the zinc defect in Al$_{8}$Ga$_{28}$N$_{36}$ was studied in VASP (PBE+U), where its log₁₀ C$_{p}$ equals -4.84 cm³/s, its emission energy equals 2.71 eV and its rate coefficient for radiative electron capture equals 0.611 10⁻¹³ cm³/s.